First-principles data

- Zr$_{5}$ZnAl$_{4}$ [P4/mmm, no. 123]: DFT (r2SCAN) ⟨q$_{Bader}$⟩(Zr) 0.81 e, ⟨q$_{Bader}$⟩(Zn) -0.98 e, ⟨q$_{Bader}$⟩(Al) -0.77 e
- Mo$_{2}$Rh$_{3}$Pt$_{3}$ [Pm, no. 6]: DFT (r2SCAN) ⟨q$_{Bader}$⟩(Mo) 1.15 e, ⟨q$_{Bader}$⟩(Rh) -0.19 e, ⟨q$_{Bader}$⟩(Pt) -0.58 e
- KPt(PO4)2 [P-3]: DFT (r2SCAN) ⟨q$_{Bader}$⟩(K) 0.91 e, ⟨q$_{Bader}$⟩(Pt) 1.98 e, ⟨q$_{Bader}$⟩(P) 3.86 e, ⟨q$_{Bader}$⟩(O) -1.32 e
- Na$_{2}$Np$_{2}$O$_{7}$ [C2/m, no. 12]: r2SCAN+U ⟨q$_{Bader}$⟩(Na) 0.91 e, ⟨q$_{Bader}$⟩(Np) 2.85 e, ⟨q$_{Bader}$⟩(O) -1.07 e
- Ta$_{4}$NiSi [I422, no. 97]: DFT (r2SCAN) ⟨q$_{Bader}$⟩(Ta) 0.69 e, ⟨q$_{Bader}$⟩(Ni) -1.39 e, ⟨q$_{Bader}$⟩(Si) -1.35 e
- Y$_{4}$ZnGa$_{3}$ [Imm2, no. 44]: DFT (r2SCAN) ⟨q$_{Bader}$⟩(Y) 1.56 e, ⟨q$_{Bader}$⟩(Zn) -1.43 e, ⟨q$_{Bader}$⟩(Ga) -1.60 e
- Na$_{6}$UMo$_{4}$O$_{18}$ [P$\bar{1}$, no. 2]: DFT (r2SCAN) ⟨q$_{Bader}$⟩(Na) 0.90 e, ⟨q$_{Bader}$⟩(U) 3.10 e, ⟨q$_{Bader}$⟩(Mo) 2.70 e, ⟨q$_{Bader}$⟩(O) -1.07 e
- Mg$_{3}$In$_{13}$ [P4/mmm, no. 123]: DFT (r2SCAN) ⟨q$_{Bader}$⟩(Mg) 1.43 e, ⟨q$_{Bader}$⟩(In) -0.33 e
- La$_{2}$PtCuGe$_{2}$ [P$\bar{6}$m2, no. 187]: DFT (r2SCAN) ⟨q$_{Bader}$⟩(La) 1.62 e, ⟨q$_{Bader}$⟩(Pt) -1.30 e, ⟨q$_{Bader}$⟩(Cu) -0.42 e, ⟨q$_{Bader}$⟩(Ge) -0.76 e
- Sc$_{3}$As$_{2}$Te [P6$_{3}$/mmc, no. 194]: DFT (r2SCAN) ⟨q$_{Bader}$⟩(Sc) 1.63 e, ⟨q$_{Bader}$⟩(As) -1.80 e, ⟨q$_{Bader}$⟩(Te) -1.30 e
- K4InPu3O12 [P-1]: r2SCAN+U ⟨q$_{Bader}$⟩(K) 0.85 e, ⟨q$_{Bader}$⟩(In) 1.99 e, ⟨q$_{Bader}$⟩(Pu) 2.66 e, ⟨q$_{Bader}$⟩(O) -1.12 e
- La2PtAu3Ga4 [P-4m2]: DFT (r2SCAN) ⟨q$_{Bader}$⟩(La) 1.66 e, ⟨q$_{Bader}$⟩(Pt) -1.12 e, ⟨q$_{Bader}$⟩(Au) -1.20 e, ⟨q$_{Bader}$⟩(Ga) 0.35 e
- UFe₂Ni [P4/mmm]: DFT (r2SCAN) ⟨q$_{Bader}$⟩(U) 0.77 e, ⟨q$_{Bader}$⟩(Fe) -0.13 e, ⟨q$_{Bader}$⟩(Ni) -0.52 e
- NaZnF4 [P21/c]: DFT (r2SCAN) ⟨q$_{Bader}$⟩(Na) 0.91 e, ⟨q$_{Bader}$⟩(Zn) 1.75 e, ⟨q$_{Bader}$⟩(F) -0.66 e
- C$_{14}$H$_{18}$N$_{4}$O$_{12}$Zn [P$\bar{1}$, no. 2]: r2SCAN+rVV10 ⟨q$_{Bader}$⟩(N) -0.69 e, ⟨q$_{Bader}$⟩(H) 0.35 e, ⟨q$_{Bader}$⟩(Zn) 1.38 e, ⟨q$_{Bader}$⟩(C) 0.71 e, ⟨q$_{Bader}$⟩(O) -1.23 e
- CoNiCu [P4/nmm]: DFT (r2SCAN) ⟨q$_{Bader}$⟩(Co) 0.08 e, ⟨q$_{Bader}$⟩(Ni) -0.10 e, ⟨q$_{Bader}$⟩(Cu) 0.01 e
- Sc5Zr [Cm]: DFT (r2SCAN) ⟨q$_{Bader}$⟩(Sc) 0.58 e, ⟨q$_{Bader}$⟩(Zr) -2.59 e
- Hf$_{3}$Zr$_{2}$Pt$_{2}$ [C2/m, no. 12]: DFT (r2SCAN) ⟨q$_{Bader}$⟩(Hf) 0.94 e, ⟨q$_{Bader}$⟩(Zr) 1.09 e, ⟨q$_{Bader}$⟩(Pt) -2.50 e
- tetragonal GdSi$_{2}$: DFT (r2SCAN) ⟨q$_{Bader}$⟩(Gd) 1.48 e, ⟨q$_{Bader}$⟩(Si) -0.74 e
- YCo$_{2}$GeB [I4mm, no. 107]: DFT (r2SCAN) ⟨q$_{Bader}$⟩(Y) 1.72 e, ⟨q$_{Bader}$⟩(Co) -0.26 e, ⟨q$_{Bader}$⟩(Ge) -0.59 e, ⟨q$_{Bader}$⟩(B) -0.61 e
- Ca$_{2}$Pd$_{2}$Ge$_{3}$ [Cmcm, no. 63]: DFT (r2SCAN) ⟨q$_{Bader}$⟩(Ca) 1.39 e, ⟨q$_{Bader}$⟩(Pd) -0.61 e, ⟨q$_{Bader}$⟩(Ge) -0.52 e
- Ca$_{5}$Pd$_{2}$Ga [I4/mcm, no. 140]: DFT (r2SCAN) ⟨q$_{Bader}$⟩(Ca) 1.27 e, ⟨q$_{Bader}$⟩(Pd) -1.84 e, ⟨q$_{Bader}$⟩(Ga) -2.67 e
- Y$_{4}$MgCu$_{3}$ [Pmmm, no. 47]: DFT (r2SCAN) ⟨q$_{Bader}$⟩(Y) 1.37 e, ⟨q$_{Bader}$⟩(Mg) -0.11 e, ⟨q$_{Bader}$⟩(Cu) -1.79 e
- Mn$_{3}$O$_{2}$F$_{4}$ [P$\bar{1}$, no. 2]: r2SCAN+U ⟨q$_{Bader}$⟩(Mn) 1.83 e, ⟨q$_{Bader}$⟩(O) -1.16 e, ⟨q$_{Bader}$⟩(F) -0.79 e